compound	space group	system	functional	remark	result	observed
C4H12Br4CuN2	C2/c, #15	at a pressure of 3 GPa	HSE06+D3	-	largest local spin magnetic moment μ_spin 0.544 Bohr magnetons	-
V2RhNi	P4/mmm	-	PET-OMat-S (machine-learned potential)	-	second-order elastic constant C44 116.7 GPa; ν_H 0.321; longitudinal sound velocity v_l (polycrystalline) 6.051 km s⁻¹; polycrystalline shear wave velocity 3.104 km s⁻¹; Debye temperature from elastic constants 441.6 K	-
CdTeO4	Pmn21, #31	-	PBEsol	-	Debye temperature from elastic constants 246.4 K	-
Mo5Ir	Amm2	-	PET-OMat-S (machine-learned potential)	-	lowest zone-center optical phonon frequency (negative if imaginary) -141.3 cm^-1	-
Co2Pt3Pd2	C2/m	spins ferromagnetic	PBEsol	-	lattice parameter along the a axis 8.493 Å; cell parameter along the b axis 3.798 Å; c-axis lattice parameter 6.057 Å; density 15.74 g/cm^3; mean NN distance 2.616 Å; angle β between the conventional lattice vectors a and c 98.34 deg	-
MnPd2Pt9	P4/mmm	-	AM05	doubtful	total magnetic moment per atom 0.4 μB per atom	-
Sn2CSi5	Cmm2, #35	-	LAK	doubtful: it includes the strain energy of another functional's geometry	formation energy 0.4 eV atom⁻¹	-
IrCo2	P-3m1	+2.4% biaxial strain in the (0001) plane	LDA	-	theoretical electronic band gap 0.0 eV	-
A15 V3Pd	Pm-3n	+1% uniaxial strain along [111]	r²SCAN	-	lattice parameter along the a axis 4.786 Å; density 7.856 g/cm^3; mean NN distance 2.462 Å; shortest V–X distance (X in the first shell) 2.393 Å; longest V–X distance (X = first-shell neighbor) 2.955 Å; ⟨ε_⊥⟩ -0.348 %	unstrained V3Pd (Cr3Si type, Pm-3n): a = 4.816 Å
Cd5HgS3Te3	Cm, #8	(001) plane strained biaxially by +0.8%	r²SCAN	-	conduction-band effective mass 0.09 m_e	-
Cd4Se3Te	Cm	-	r²SCAN	-	shortest Se–X distance (X in the first shell) 2.657 Å; longest Se–X distance (X = first-shell neighbor) 2.693 Å	-
Fe7Ni3	C2/m	+1% uniaxial strain along [001]	PBEsol	-	volume 11 Å^3/atom	-
Nb7Ge	I4/mmm, #139	+3% strain along [110], no Poisson relaxation	SOGGA	-	density of states N(E) averaged over approximately E_F ± 0.2 eV 1.189 states/eV per atom	-
Ta8Ru	I4/mmm, #139	(100) plane strained biaxially by +1.5%	PET-OMAD-S (machine-learned potential)	-	E_strain 5.565 meV atom⁻¹; mean in-plane stress (negative in compression) 3.451 GPa	-
W3MoO12	Pmm2	-1% biaxial strain in the (010) plane	SevenNet-l3i5 (machine-learned potential)	-	E_strain 2.109 meV atom⁻¹; mean in-plane stress (negative in compression) -2.382 GPa	-
Fe5BiSe4	Immm, #71	-	HSE06	not the ground state	largest local spin magnetic moment μ_spin 3.667 Bohr magnetons	-
Hf3NiC	Cmcm, #63	-	PBEsol	-	formation energy -0.6 eV atom⁻¹	-
ordered Mo0.5W0.5Ir3Ge4	R3, #146	at a pressure of 8 GPa	SevenNet-l3i5 (machine-learned potential)	-	volume 15 Å^3/atom	-
Ta2Ni7	C2/m, #12	-	LDA	-	optical reflectivity at a wavelength of 589 nm 59.48 %; 589 nm refractive index 3.461; optical constant k at λ = 589 nm 3.777; 193 nm refractive index 1.014; optical constant k at λ = 193 nm 2.203	-
ZrSSe	Pmn21, #31	-	rVV10	-	orientationally averaged effective hole mass (harmonic average) 0.425 m_e; G_Hill 18.41 GPa; E_VRH 47.06 GPa; ν_H 0.278	-
Ga6AlP6Sb	R3m, #160	-	PET-MAD-S 1.6 (machine-learned potential)	-	lowest zone-center optical phonon frequency (negative if imaginary) 38.20 cm^-1	-
NbAg7	Fm-3m, #225	-	PBEsol	-	ν_H 0.368; longitudinal sound velocity v_l (polycrystalline) 4.109 km s⁻¹; polycrystalline shear wave velocity 1.877 km s⁻¹; Debye temperature from elastic constants 245.4 K	-
Al6NP4As	P3m1	-	HSE06	-	volume 19 Å^3/atom	-
La2LuScO6	P-6m2	-	HSE06	-	volume 19 Å^3/atom	-